{"compound": "diamond cubic Si", "system": "Co_i, charge +1, spin 1, about Td symmetry, nucleus: Si with 4 Si at 2.35 to 2.36 Å, 4.78 Å from the atom with the most spin, mean of 4 alike", "method": "PBEsol on HSE06 geometries", "atomic spin population (Voronoi partitioning) [electrons]": 0.002}